Computed values

Crystal & Symmetry & System & Functional & Remark & Result \\
\hline
an extra Al atom in amorphous La2Hf2O7 & - & charge +1, mean over cells' lowest sites & r2SCAN & this method missed its lab check; a learned potential made the glass; charge or spin leaves the guest in some cells & distance from Al to its nearest atom 1.75 Å \\
germanium & Fd$\bar{3}$m, cubic & aluminum impurity on a germanium site at a pure-edge Lomer dislocation, Burgers vector 1/2⟨110⟩, line along ⟨110⟩, glide plane (001), core structure: 5/7 ring, one defect per 16.1 Å of line & r2SCAN & the crystal between the cell's cores is strongly sheared & distance from Al to its nearest atom (in the bulk, charge -1) 2.45 Å; Löwdin charge of Al (in the bulk, charge -1) 0.14 e \\